Computed values

1. the reaction IrO(CH2CHCHCH2)* → Ir(CH2CHCHCH2)* + O* on Ir(211): harmonic transition-state theory on r2SCAN+rVV10//rev-vdW-DF2 (remark: the same calculation in rev-vdW-DF2 missed its lab check on barriers; the barrier may be far too high, as the path may not begin at the reactant's lowest pose) log10 k_fwd (s⁻¹) at 200 °C 5.8, log10 k_fwd (s⁻¹) at 300 °C 7.1, log10 k_fwd (s⁻¹) at 400 °C 8.0, base-10 logarithm of the per-site reverse rate constant in s⁻¹ at 300 °C and unit coverages 0.3
2. α-PbO2-structured TiO2 with 1 Ti replaced by Sr and 2 O replaced by F in a cell of 8 formula units, lowest-energy configuration found, zero stress, space group P1: HSE06 on r2SCAN+rVV10 geometries (remark: not checked against measurements; the α-PbO2-type cell is partly reconstructed; the α-PbO2-type cell's phonons weren't tested) computed E_gap 4.5 eV
3. gaseous SnMe3(vinyl), name: trimethyl(vinyl)tin: ωB97M-V//ωB97X-D3(BJ) (remark: not checked against measurements) vertical ionization potential 9.44 eV, adiabatic ionization energy 8.57 eV
4. a-InGaZnO (In:Ga:Zn = 1:3:2), O atom (bonded to 1 In, 2 Ga and 1 Zn; 3.83 Å from the defect) at an O vacancy holding one H (charge -1; as H on metal; the missing O was bonded to 1 Ga and 3 Zn; nearest metals Ga at 1.6 Å, Zn at 1.6 Å, Ga at 2.0 Å, Ga at 3.2 Å and Ga at 3.3 Å): r2SCAN meta-GGA (remark: such values missed their lab check; a learned potential made the glass; it may ionize in a larger cell; metals trap two of the electrons, and in HSE06 such forms are almost never as stable as charge +1) ¹⁷O quadrupolar coupling constant C_Q 3.67 MHz, η_Q 0.85
5. reaction Rh(C2H4)2Cp(g) + 5/4 CH3CH2OH(g) → Rh(s) + 5/4 CH2CO(g) + 9/2 C2H4(g): ωB97M(2) with measured sublimation enthalpies (remark: the same calculation in ωB97M-V missed its lab check) ΔH_r at 298 K 2.90 eV
6. lone Ag ad-atom directly on AlN(10-10), with no layer in between: HSE06//r2SCAN+rVV10 (remark: the same calculation in r2SCAN+rVV10 missed its lab check on barriers) lowest hopping diffusion barrier 0.292 eV, hopping diffusion barrier along the second easiest direction 0.613 eV
7. amorphous HfO2, reaction Hf-O + HCl → Hf-Cl + H-O of one molecule with one Hf-O bond, at one 2.12 Å bond picked as typical, with the attacked Hf bonded to 6 O, and the leaving O to 4 Hf at angles of 89°, 102° and 137° to the bond, before the molecule comes: r2SCAN+rVV10 (remark: a learned potential made the glass) Bader effective charge of the Hf being attacked 2.63 e, QTAIM charge of the leaving O atom -1.33 e
8. ZnGaInO4 (#10), Si_Ga–Zn_Ga pair, Ga and Zn ordered in rows, charge 0, atom: O with 1 Si at 1.64 Å and 2 Zn at 2.03 to 2.13 Å, 1.6 Å from the defect: r2SCAN ΔSCF (remark: such values missed their lab check) oxygen 1s core-electron binding energy minus its value at the same site in the defect-free lattice 0.26 eV, O 1s BE shift referenced to the mean over O sites in the pristine host 0.53 eV, initial-state O 1s binding-energy shift with respect to the corresponding site in the pristine crystal -0.08 eV, ΔE_B(O 1s) due to final-state effects (vs. the same site in the pristine host) 0.34 eV
9. thermal-mode ALD of NiAl, step 1 NiCl2, step 2 AlH(CH3)2, on the NiAl(110) growth surface with both Al and Ni in the terminating layer, doses: 10 Pa for 2 s then 100 Pa for 10 s, with 5 s purges: a mean-field microkinetic model on rev-vdW-DF2 (worse than guessing on published processes) (remark: this model missed its lab check; growth from the precursor alone may be false; saturation is unsure, as dense layers rebuild the surface; unlimited, CVD-like growth from an endless supply of gas, off the film's composition, with solid C favoured; the amount may depend on the film's assumed reach; the co-reactant alone keeps depositing its own metal) net Al atom uptake per ALD cycle at 400 °C 900 atoms/nm², net Ni atom uptake per ALD cycle at 400 °C 33 atoms/nm²
10. unmodified copper (111), ordered monolayer of the sulfonic acid C18H38O3S (R-SO3H → RSO3* + ½ H2, R = octadecyl): rev-vdW-DF2 (remark: this kind of calculation missed its lab check) SAM packing density with the lowest energy per adsorbate (3.64 vs 4.55 vs 5.21) 4.55 molecules/nm²
11. ZrSi (#63), V_Si: RPBE + dilute-defect thermodynamics (remark: the same calculation in r2SCAN missed its lab check on diffusion in compounds) apparent defect formation energy at 300 °C, stoichiometric composition 2.10 eV, effective formation energy at 300 °C with 0.2 at.% excess Si 3.54 eV, effective formation energy at 300 °C with 0.2 at.% excess Zr 0.00 eV
12. Si dangling bond back-bonded to three O atoms near the Si(001)/SiO2 interface, model 2, 2.6 Å into the amorphous SiO2 from interface 1, total charge 0, reaction: Si• + H2 → Si-H + H: LC-ωPBE (remark: one path at one site in one model; the same calculation in HSE06 missed its lab check) transition-state energy relative to the isolated neutral dangling bond and gas-phase H2 0.76 eV, reaction energy referenced to isolated reactants, with the products fully separated 0.23 eV
13. α-cristobalite SiO2(101) surface with 4.9 Cl atoms per nm², recoil ejection of O from the surface, T = 0 K, cell area A = 1.63 nm², E_recoil = 11.28 eV, outward and ⊥ surface, O bound to 2 substrate Si atoms, height −1.87 Å relative to the topmost atom, single trajectory: r2SCAN molecular dynamics height gained by the oxygen atom after 90.35 fs 3.51 Å, height gained by the oxygen atom after 117.35 fs 4.04 Å, height gained by the oxygen atom after 141.35 fs 4.50 Å
14. a-Y2Si2O7, reaction Y-O + H2O → Y-OH + H-O of one molecule with one Y-O bond, site: one bond selected for low TS energy, length: 2.32 Å, attacked Y neighbours: 8 O, leaving O neighbours: 1 Si + 2 Y, angles to the bond at O: 100°, 163°: PBE0-D3(BJ) on r2SCAN+rVV10 geometries (remark: not checked against measurements; a learned potential made the glass; other bonds change too; the search is unsure in glasses with a metal) pre-reactive complex energy relative to the separated reactants (free molecule and empty glass) -1.63 eV
15. a-In-Ga-O (cation ratio In:Ga = 1:1), Ga atom (bonded to 4 O at 1.80 to 1.91 Å) (the higher in coupling of 2 such), melt-quench model no. 1, without defects: r2SCAN with semicore states (remark: such values missed their lab check; a learned potential made the glass) nuclear quadrupole coupling constant C_Q of ⁷¹Ga -18.1 MHz
16. otherwise clean Si(001)-2×1, with one Ga atom in the nearest like top site that isn't bonded to the site, reaction Cl* + H* → HCl(g) (recombinative desorption) at neighbouring atoms of two dimers in one row (Si-Cl and Si-H), 2.36 nm² cell: RPBE//r2SCAN+rVV10 (remark: not checked against measurements) ΔE to the non-interacting products (reaction energy) 2.05 eV, E_rxn, adsorbed final state, no desorption 1.98 eV, desorption energy of the volatile product 0.07 eV
17. CCHCCHCHCC* on Ru(0001): r2SCAN+rVV10//rev-vdW-DF2 (remark: the same calculation in rev-vdW-DF2 missed its lab check) formation energy referenced to gas-phase CH4 and H2 7.85 eV
18. CCCHCHCC* on Mo(110): rev-vdW-DF2 q_Bader(ads) -2.53 e, ΔΦ_ads at an area of 1.12 nm² per adsorbate -0.19 eV, largest harmonic frequency of the adsorbed species 3053 cm^-1
19. the sublimation Ga2(C7H10NO)2(Me)4(s) → Ga2(C7H10NO)2(Me)4(g) (C7H10NO has SMILES [O-]N=C1CC2CCC1C2), molecular crystal, space group C2/c, 2 formula units per primitive cell: PBE0-D4//rev-vdW-DF2 (remark: the same calculation in rev-vdW-DF2 missed its lab check on differences between like compounds) E_sub (no ZPE or thermal corrections) 139.7 kJ mol⁻¹, ΔH_sub(298 K) estimated as ΔE_static − 2RT 134.8 kJ mol⁻¹, static sublimation energy (D4 dispersion term only) 151.0 kJ mol⁻¹
20. Pd2Ga (Pnma), r2SCAN structure, axes b < a < c: r2SCAN + spin-orbit coupling areal ballistic conductance for transport normal to the (001) plane 0.627 ×10¹⁵ S/m², areal ballistic conductance for transport normal to the (100) plane 0.416 ×10¹⁵ S/m², areal ballistic conductance for transport normal to the (010) plane 0.602 ×10¹⁵ S/m², areal ballistic conductance for transport normal to the (110) plane 0.551 ×10¹⁵ S/m², areal ballistic conductance for transport normal to the (101) plane 0.503 ×10¹⁵ S/m², areal ballistic conductance for transport normal to the (011) plane 0.639 ×10¹⁵ S/m²
21. amorphous Si3N4, surface groups: 4.3 NH2/nm² + 4.3 NH/nm², reaction N-H* + SiCl4 → N-SiCl3* + HCl, surface cell area 1.16 nm²: HSE06-D3(BJ)//r2SCAN+rVV10 (remark: not checked against measurements; its edge-sharing tetrahedra may be unusually reactive; one patch of a glass that a learned potential made; the slab has a lower form) reaction energy including product desorption, relative to the separated reactants -0.74 eV
22. an isolated pair of neutral Be and Tl atoms, lowest electronic state found, head-on collision, by centre-of-mass energy: scalar-relativistic LDA (remark: not checked against measurements) classical turning point at 1000 eV 0.4029 Å, classical turning point at 3000 eV 0.2577 Å
23. amorphous Ga2O3, O atom (neighbours Ga at 1.91 Å (which has 4 O), Ga at 1.91 Å (4 O), Ga at 1.99 Å (5 O), Ga at 2.23 Å (5 O)), defect-free quenched configuration #3, spectral broadening 1 eV, measured ZnO peak used as the energy calibration standard: LAK with a full core hole on r2SCAN geometries (remark: not checked against measurements; a learned potential made the glass) absolute height of the 1st of 3 peaks in the oxygen K-edge absorption spectrum 1.37 Mb, X-ray absorption cross-section σ at the 2nd of 3 O K-edge peaks 0.95 Mb, O K-edge XAS peak height (absolute cross section, 3rd of 3 peaks) 0.41 Mb
24. wz-GaN with a cation-site Gd concentration of 33.3%, (0001) film, +3% epitaxial strain, one Ga32Gd16N48 SQS supercell, single-domain state: r2SCAN meta-GGA (remark: not checked against measurements) e33 1.96 C/m², e31 -0.41 C/m², e15 -0.15 C/m², e31,f -1.36 C/m²